formula; space group; system; functional; remark; result
SiMe3(OEt) adsorbed on bare Co(0001); -; undissociated, 0.68 molecules/nm²; r2SCAN+rVV10; this method missed its lab check; adsorption energy E_ads (negative = exothermic) -0.92 eV
freestanding HfO2 membrane with (011) faces and 8 cation layers, derived from the polar oIII polymorph (Pca2_1); -; polarization along c, 1 OH⁻ adsorbed on the positive surface and 1 H⁺ on the negative surface per 37 Å² cell; r2SCAN+rVV10; not checked against measurements; "polar displacement in the middle of the film as a fraction of the bulk value, along the bulk displacement direction 107 %; absolute in-plane polar displacement of the cations with respect to the anions at mid-film 0.216 angstrom; polar cation shift u⊥ w.r.t. anions (film center, toward the + face) 0.218 angstrom"
α-quartz SiO2; -; migration of the As interstitial, path: the lowest for long-range travel along one line, charge -1; DFT-PBEsol; "a rival form or path lies close; depends on the cell's size; not checked against measurements"; "lowest eigenvalue of the saddle-point elastic dipole tensor relative to the orientation-averaged ground state (positive for lattice expansion) -7.0 eV; middle principal value of the elastic dipole difference between the transition state and the orientational average of the ground state, positive for expansion -1.6 eV; ΔP_max, largest principal elastic dipole of the transition state after subtracting the orientation-averaged ground-state dipole (positive for dilatation of the crystal) 8.4 eV"
H-terminated Si0.5Ge0.5(100)-(2×1) (one H per dimer atom); -; "O atom (in C2H2F3O2; bonded to C, and to Si of the surface) of reacted CF3COOH (turned into C2H2F3O2 (with H from the slab, on Si)), adsorption density 0.82 nm⁻²"; HSE06 ΔSCF on r2SCAN+rVV10 geometries; "one random arrangement of the alloy; other products may be lower"; binding energy Eb of the oxygen 1s level with respect to the vacuum level of the surface without adsorbates (calibrated to one measured line) 536.82 eV
a proton bound to O at the 180° domain wall on (100) in tetragonal PbTiO3; -; with a and b clamped to SrTiO3, charge +1, defect at (0.5, 0.5, 0) of the non-polar parent's cell, one defect per 65 Å² of wall, wall moving held flat; HSE06 on r2SCAN+rVV10 geometries; "not checked against measurements; may not be converged with the cell's length"; domain-wall motion barrier without the defect, for the same wall area 0.402 eV
amorphous InGaZnO4 generated with a cooling rate of 270 K/ps; -; "In atom (bonded to 5 O; 2.60 Å from the defect) at an O vacancy (charge +2; the missing O was bonded to 2 In and 2 Zn; nearest metals Zn at 1.6 Å, Zn at 1.9 Å, In at 2.5 Å, In at 2.6 Å and Ga at 3.0 Å)"; DFT-r2SCAN; "such values missed their lab check, which had only other elements; a learned potential made the glass; includes a lasting rearrangement of the glass"; "¹¹⁵In nuclear quadrupole coupling constant (C_Q) 240 MHz; η (EFG) 0.78"
O vacancy near the interface of amorphous HfO2 on monolayer WS2; -; 3.2 Å into the amorphous HfO2 from interface 1, total charge +1, reaction: H in the O vacancy → the vacancy + H on a nearby anion; HISS; "one path at one site in one model; the products have a lower arrangement; not checked against measurements"; "energy of the transition state relative to the final state 0.57 eV; reaction energy 2.07 eV"
one Na adatom on free-standing monolayer 1H-MoS2 with a 21.8° pentagon-heptagon tilt boundary containing Mo-Mo bonds; -; adatom binding site, substrate supercell of 120 atoms; r2SCAN+rVV10; the cell has a second, opposite boundary; "top filled electronic level, measured from the vacuum level on the side where the atom sits -5.12 eV; ε_LUMO relative to E_vac on the atom's side -4.93 eV"
gas-phase fragmentation of the rearranged TaCl3Br2⁺ cation to Cl⁺ and neutral TaCl2Br2; -; -; ωB97M-V//ωB97X-D3(BJ); not checked against measurements; ΔE of dissociation at 0 K 6.96 eV
HI on Cu(111); -; -; rev-vdW-DF2; -; "ΔZPE_ads 0.02 eV; Bader charge on the adsorbate (net) 0.09 e; change in work function due to adsorption of one adsorbate per 0.9 nm² -0.60 eV; upper end of the adsorbate's harmonic vibrational spectrum 2074 cm^-1"
O⁻ production by DEA to gas-phase P(O)H2 with PH2 as the neutral fragment; -; -; PBE0-D3(BJ)//ωB97X-D3(BJ); not checked against measurements; 0 K thermochemical threshold energy 3.22 eV
Si; -; Mg interstitial defect (Mg_{i}), Δμi = 0 for all elements, relative to the elemental phases; DFT-HSE06; "a lower state may be missing; not checked against measurements"; "E_form (EF at midgap) 1.97 eV; stable charge state q at midgap EF 2 e; E_f(q = +2, EF = E_VBM) 0.82 eV; E_f(q = +1, EF = E_VBM) 1.60 eV"
bare cubic TaN(100), distorted; -; "reaction BuPO3H2 → O2P(OH)Bu* + H* (by O-H scission, with the H going to the surface's N; BuPO3H2 = butylphosphonic acid), 1.54 nm² periodic slab model"; optB88-vdW//r2SCAN+rVV10; "not checked against measurements; a structure isn't fully relaxed; its electronic state is in doubt; the ideal slab's distortion is peculiar to this cell"; reaction energy with the products still adsorbed, referenced to the separated reactants -3.26 eV
LaSi2; I41/amd; La on Si's site; RPBE + dilute-defect thermodynamics with r2SCAN vibrations; not checked against measurements; "log₁₀ of the thermal-equilibrium defect concentration per lattice site at 400 °C at exact stoichiometry -37.9; lg cd at thermal equilibrium, 400 °C, +0.2 at.% La off stoichiometry, cd per lattice site -27.9; lg cd at thermal equilibrium, 400 °C, +0.2 at.% Si off stoichiometry, cd per lattice site -42.6"
gas-phase dissociation WPhCl5 → WCl5 + Ph; -; -; r2SCAN-D4//ωB97X-D3(BJ); not checked against measurements; bond cleavage energy at 0 K 1.52 eV
calcium- and tantalum-doped TiO2 anatase (1 Ca and 2 Ta in place of titanium in 16 formula units); -; lowest-energy configuration found, zero stress, space group P1, axes of the ideal anatase cell with a ≤ b; r2SCAN+rVV10; "this method missed its lab check; the cell is polar, so this may be a frozen ferroelectric's response"; "polar soft-mode frequency ωSM along a 149 cm^-1; soft TO mode frequency for E ∥ b 212 cm^-1; soft TO mode frequency for E ∥ c 307 cm^-1; soft-mode share of the a-axis lattice permittivity 0.12; soft-mode fraction of the ionic dielectric constant along b 0.16; ratio of the soft-mode dielectric strength to the ionic permittivity along c 0.19"
isolated N⁰–Sb⁰ atom pair; -; lowest-energy electronic solution found; scalar-relativistic r2SCAN; -; "HOMO eigenvalue at an interatomic distance of 0.15 Å -3.74 eV; HOMO eigenvalue at an interatomic distance of 0.2 Å -5.98 eV; HOMO eigenvalue at an interatomic distance of 0.25 Å -5.66 eV; HOMO eigenvalue at an interatomic distance of 0.3 Å -5.38 eV; HOMO eigenvalue at an interatomic distance of 0.35 Å -4.63 eV; HOMO eigenvalue at an interatomic distance of 0.4 Å -2.98 eV"
aqueous cleavage of the Ga-O bond of Ga(OH)2(H2O)-OZn(OH)(H2O)2 (a cluster model of an oxide of In, Ga, Zn or Sn, such as IGZO or ITO) by F⁻; -; extra explicit waters: 3, etchant: 1 M, path: new group binds to the metal first; PBE0-D3(BJ)/SMD//B3LYP-D4; "this method missed its lab check; the change with temperature is unreliable; the metal has fewer neighbors than in many solids, so may react far more easily than its film; the metal may hold too few waters; ωB97M-V's barriers on metals are below measured ones; forms with a further bridge, which can be much lower, were left out"; per-bond log10 TST rate (rate in s⁻¹) for 1 M etchant at T = 80 °C 6.9
bare Ru(0001); -; "methoxo(methyl)bis(methylcyclopentadienyl)hafnium adsorbed on a full inhibitor layer of 3-hexyne (bound by hexyne → C6H9* + ½ H2; 3.2 per nm²), less one molecule per cell,, 1.57 nm² cell"; r2SCAN+rVV10; not checked against measurements; adsorption energy for molecular (undissociated) adsorption, negative if favorable -0.70 eV
β-Ga2O3; -; Cr at the Ga position (Cr_{Ga}), charge +1, spin 1, on the Ga site with 6 O at a mean 2.00 Å, about Cs symmetry, nucleus: O with 1 Cr at 1.85 Å and 2 Ga at 1.89 Å, 1.85 Å from the atom with the most spin; PBEsol on HSE06 geometries; -; "isotropic hyperfine parameter a for ¹⁷O 5.59 MHz; oxygen-17 anisotropic hyperfine constant b, defined by A∥ = a + 2b 4.68 MHz; ¹⁷O quadrupole coupling constant 3.52 MHz; Voronoi atomic spin population ρ -0.038 electrons"
F on the O sublattice at the 180° domain boundary on (010) in polar orthorhombic Hf0.5Zr0.5O2 (Pca2_1, No. 29); -; cations ordered in alternating (001) layers, Pbca-type wall reversing the tetragonal pattern but keeping polar-layer registry, q = +1 defect on a 3-coordinate O site, (0.25, 0.75, 0.25) in the paraelectric parent cell, one per 53 Å² of wall, switching path with O going through the cation plane; r2SCAN+rVV10; not checked against measurements; domain-wall motion barrier without the defect, for the same wall area 0.743 eV
H2PO4⁻ attack on a Si(OSiH3)2(OH)-OSiH3 cluster representing SiO2 with Si–O bond rupture in aqueous medium; -; 1 M etchant, 3 more waters treated explicitly, associative channel; LC-ωPBE-D3(BJ)/SMD//B3LYP-D4; this method missed its lab check; "Δ‡G at 25 °C (greatest increase from the reactants or any preceding local minimum) 54.7 kJ/mol; per-bond log10 TST rate (rate in s⁻¹) for 1 M etchant at T = 25 °C 3.2"
the gas-phase dissociative ionization e⁻ + AlMe(OMe)2 → AlMe(OMe)⁺ + OCH3 + 2 e⁻; -; -; B2GP-PLYP-D3(BJ)//ωB97X-D3(BJ); not checked against measurements; 0 K thermochemical threshold energy 11.25 eV
am-In2O3; -; "In atom (bonded to 5 O; 3.78 Å from the defect) at an O vacancy holding two H (charge 0; as two H on metals; the missing O was bonded to 4 In; nearest metals In at 1.8 Å, In at 2.4 Å, In at 2.5 Å, In at 3.1 Å and In at 3.7 Å)"; LAK on r2SCAN geometries; "such values missed their lab check, which had only other elements; a learned potential made the glass; the sign means little, as η is near 1"; ¹¹⁵In nuclear quadrupole coupling constant (C_Q) -125 MHz
ring opening of SiF2O(SiH2O)2 (a cluster model for strained SiO2) by H3PO4 in water at the Si–O bond of SiF2-O; -; extra explicit waters: 3, etchant: 1 M, mechanism: associative, path: alternative to the lowest found; r2SCAN-D4/SMD//B3LYP-D4; this method missed its lab check; Δ‡G at 25 °C (greatest increase from the reactants or any preceding local minimum) 37.7 kJ/mol
gas-phase dissociative ionization e⁻ + TiCl3(OEt) → TiCl2(OEt) + Cl⁺ + 2 e⁻; -; -; B2GP-PLYP-D3(BJ)//ωB97X-D3(BJ); not checked against measurements; 0 K thermochemical threshold energy 17.05 eV
the aqueous cleavage of the Si-F bond of SiH3-F by water (helped by HF); -; 3 further explicit waters, etchant at 1 mol/L, associative path; ωB97M-V/SMD//B3LYP-D4; this method missed its lab check; "Gibbs energy change ΔG for forming the prereaction complex from the separated reactants at 25 °C 25.8 kJ/mol; ΔG(separated reactants → intermediate adduct) at 25 °C 22.6 kJ/mol; free energy at 25 °C of the transition state TS2 for Si–F cleavage with 5-fold H transfer relative to the reactants at infinite separation 63.6 kJ/mol; ΔG(separated reactants → product complex) at 25 °C 48.6 kJ/mol"
H_i defect in amorphous In-Ga-Zn oxide, cation ratio In:Ga:Zn = 1:3:6; -; sample-averaged, EF = CBM, ½H2 reference; DFT-r2SCAN; "a learned potential made the glass; the activation energy is too high, to judge by measurements"; E_form,min + E_mig (long-range), charge +1 0.23 eV
the gas-phase dissociative ionization e⁻ + NbOCl → NbCl + O⁺ + 2 e⁻; -; -; r2SCAN-D4//ωB97X-D3(BJ); not checked against measurements; 0 K thermochemical threshold energy 21.23 eV
free-standing 2H-WS2 monolayer with Ru at the S site; -; -; DFT-HSE06; "a hybrid suits the metal reservoir poorly; not checked against measurements"; formation energy when neutral (from hcp Ru and α-S) 4.33 eV
reaction SiH3I* → SiH3* + I* on Si-terminated ZrSi2(021) (axes c < a < b); -; -; harmonic transition-state theory on r2SCAN+rVV10//rev-vdW-DF2; the same calculation in rev-vdW-DF2 missed its lab check on barriers; "log10 k_fwd (s⁻¹) at 200 °C 12.0; log10 k_fwd (s⁻¹) at 300 °C 12.0; log10 k_fwd (s⁻¹) at 400 °C 12.1; log₁₀(k_−1/s⁻¹), reverse step, per site with θ = 1 for each reacting adsorbate, T = 300 °C -5.1; log10 of the reaction probability per incident gas molecule at 300 °C -0.2"
H2O* + Cl* -> HCl* + OH* on Co/Si-terminated CoSi (100); -; -; harmonic transition-state theory on r2SCAN+rVV10//rev-vdW-DF2; "the same calculation in rev-vdW-DF2 missed its lab check on barriers; only an estimate, as no saddle converged; the slab's lower magnetic state isn't used"; "log10 of the forward reaction rate per site in s⁻¹ at unit coverages and 200 °C 7.0; log10 of the forward reaction rate per site in s⁻¹ at unit coverages and 300 °C 7.9; log10 of the forward reaction rate per site in s⁻¹ at unit coverages and 400 °C 8.5"